With RPBE//r²SCAN+rVV10, we obtain for the etch step (*O)2SiF2 + H2(g) → (*O)SiHF2 + *OH (H2 breaking the Si-O back bond; once the site has reacted with 1 HF) on amorphous SiO2 with 4.1 OH per nm² (at the Si that starts bonded to F at 1.57, F at 1.58, O at 1.60 and O at 1.61 Å, whose 1.61 Å bond breaks, 1.45 nm² cell) (remark: r2SCAN+rVV10 missed its lab check on barriers; one patch of a glass that a learned potential made; one site of one small amorphous model; the surface is metastable, as it has a lower form) an activation energy from the adsorbed state of 2.48 eV, a TS energy relative to isolated reactants of 2.49 eV and a backward barrier of 1.80 eV.
With optB88-vdW//r²SCAN+rVV10, we obtain for the reaction Si-H* + MoO2Cl2 → Si-Cl* + MoHO2Cl on Si(110), with one H on each top Si atom (1.25 nm² cell) (remark: r2SCAN+rVV10 missed its lab check on barriers) an activation barrier from the adsorbed state of 1.32 eV and an E_TS relative to the separated reactants of 0.87 eV.